When an As atom occupying a Si lattice site (site 5 of 10) in SnSi₅ (tin silicide) in #156 (1 in 30) is calculated with DFT (r2SCAN), the density of states within about 0.4 eV of the Fermi energy is 0.133 states/eV per atom.

When a neutral C vacancy in Hf₄GaC₂Se in #187 (32-atom cell, from the pure elements) is calculated with r2SCAN+D3(BJ)-ATM, the energy of formation is 3.72 eV.

We ran hybrid DFT (HSE06) on an As atom occupying a S lattice site (site 5 of 6) in Cd₂ZnS₃ (cadmium zinc sulfide) in #8 (1 in 18) (remark: doubtful: the cell isn't fully relaxed) and found that its calculated largest Eg near the Fermi energy is 1.100 eV, its calculated E_gap (HOMO-LUMO) is 0.815 eV, its net spin magnetisation per cell is 1 μ_B and its largest on-site spin moment is 0.357 μ_B.

We ran DFT-PBEsol on the (010) face of HfW₂RuO₈ (hafnium tungsten ruthenium oxide) in #35 (10.3 Å film) and found that its electron work function is 4.28 eV.

We ran MACE-MPA-0 (machine-learned potential) on the Ta-Rh-Ni compound TaRhNi₄ in #216 and found that its speed of sound (longitudinal, polycrystalline) is 5.896 km/s, its shear sound speed (polycrystalline) is 3.101 km/s and its θD from the mean sound velocity is 446.3 K.

We ran DFT-PBEsol on the (11-20) surface of PtCu3 in R-3m (6.6 Å film) (remark: doubtful: the k-mesh, or the interpolation on it, may be too coarse) and found that its density of states within about 0.2 eV of the Fermi energy is 0.543 states/eV per atom.

When SnNi₂S₃ (tin nickel sulfide) in #164 is calculated with DFT-PBEsol, the heat of formation is -0.43 eV atom⁻¹.

When the (100) surface of ZrHgS2 in C2/c (12.4 Å film) is calculated with DFT-PBEsol, the surface energy is 0.36 J/m^2.

When Fe₆SiSn₂ in #189 is calculated with DFT-PBEsol, the net magnetization is 1.38 Bohr magnetons per atom.

We ran DFT (r2SCAN) on a neutral Bi vacancy (site 1 of 2) in Sc₄AsBi₃ in #65 (32-atom cell) and found that its density of states within about 0.4 eV of the Fermi energy is 0.402 states/eV per atom.

When Hf5TaRu6 in Immm is calculated with r2SCAN+SOC, the density of states within about 0.4 eV of the Fermi energy is 0.419 states/eV per atom.

We ran hybrid DFT (HSE06) on the (110) surface of Y2RuCo in Fm-3m (11.8 Å film) and found that its net magnetization is 0.39 Bohr magnetons per atom.

When a P atom occupying a Se lattice site in CaLaSe₂ (calcium lanthanum selenide) in #141 (1 in 16) is calculated with DFT (r2SCAN), the density of states within about 0.4 eV of the Fermi energy is 0.373 states/eV per atom.

When the (101̄0) rhombohedral Po surface (12.4 Å film) is calculated with hybrid DFT (HSE06), the calculated bandgap is 0.00 eV. In experiments on bulk Po (β, simple rhombohedral, R-3m), the band gap is 0 eV (metallic, no gap).

When the (001) face of Mg-La-Pd compound Mg₂LaPd in #63 (12.4 Å film) is calculated with DFT-PBEsol, the density of states within about 0.2 eV of the Fermi energy is 0.511 states/eV per atom.

When the (100) famatinite-type InGa₃N₄ surface (6.9 Å film) is calculated with hybrid DFT (HSE06), the electron affinity is 4.55 eV.

We ran HISS on a (100) surface slab of Ir-Ni compound IrNi₄ (about 8 Å thick ({310} on the underlying cubic axes), with Cu for the outermost Ni) and found that its calculated bandgap is 0.00 eV.

We ran hybrid DFT (HSE06) on Sc4PtPd2Zn in C2/m and found that its density of states within about 0.4 eV of the Fermi energy is 0.504 states/eV per atom.

We ran DFT (LDA) on Zr₃SnO₈ (zirconium tin oxide) in #121 and found that its calculated bandgap is 3.83 eV.

We ran hybrid DFT (HSE06) on Cs₂SnCl₆ (cesium tin chloride) in #164 and found that its heat of formation is -1.62 eV atom⁻¹.

When a neutral Pd-on-Ga antisite in Mg3Y3PdGa2 in P31m (27-atom cell) is calculated with DFT (r2SCAN), the avg. 1NN radial relaxation around the defect (+ outward, − inward) is -0.009 angstrom and the displacement d_max of the most displaced host atom is 0.047 angstrom.

When a Mo atom occupying a Si lattice site in sinoite (Si₂N₂O) (1 in 24) is calculated with r2SCANh, the calculated largest Eg near the Fermi energy is 2.912 eV, the calculated E_gap (HOMO-LUMO) is 2.912 eV, the net spin magnetisation per cell is 2 μ_B and the largest on-site spin moment is 1.071 μ_B.

We ran DFT-PBEsol on neutral vanadium on the Ag site in KAg₂VO₄ (potassium silver vanadium oxide) in #121 (32-atom cell) (remark: doubtful: the moment doesn't fit the electron count, so bands are partly filled on this k-mesh) and found that its net spin magnetisation per cell is 3.224 μ_B and its largest on-site spin moment is 1.424 μ_B.

We ran hybrid DFT (HSE06) on the (101̄0) face of K-Ag compound KAg₂ in #194 (5.0 Å film) (remark: doubtful: it includes the strain energy of another functional's geometry) and found that its surface energy is 0.25 J/m^2.

We ran DFT (r2SCAN) on the (110) surface of YScRuAg in P4mm (9.3 Å film) and found that its calculated bandgap is 0.00 eV.

We ran r2SCAN+rVV10 on Ca₄Al₅NiO₁₃ (calcium aluminum nickel oxide) in #1 (far pair) (remark: doubtful: the cell, or its vacuum, may be too small for this result) and found that its defect–defect interaction energy (negative if attractive) is -0.008 eV.

We ran HSEsol on the (110) surface of Cs2ZrCl4Br2 in C2/m (12.7 Å film) and found that its IP is 6.88 eV.

When a neutral P vacancy in SrCuP (strontium copper phosphide) in #187 (24-atom cell, from the pure elements) is calculated with DFT-PBEsol, the energy of formation is 3.47 eV.

We ran DFT (r2SCAN) on ZnGeO₃ in #72 (remark: doubtful) and found that its hole conductivity effective mass (directional harmonic mean) is 1.535 mₑ.

We ran DFT-PBEsol on Na4La2TcReN8 in C2 and found that its mean separation ⟨d⟩ between rhenium and its 4 closest neighbors is 1.831 angstrom and its mean separation ⟨d⟩ between technetium and its 4 closest neighbors is 1.804 angstrom.

We ran DFT (r2SCAN) on Ga3SiCN3 in Pm and found that its θD from the mean sound velocity is 724.1 K.

We ran r2SCAN+D3(BJ)-ATM on the Mg-Ru-Rh-Sn compound Mg₃RuRh₂Sn₃ in #189 (remark: doubtful) and found that its density of states within about 0.2 eV of the Fermi energy is 0.382 states/eV per atom.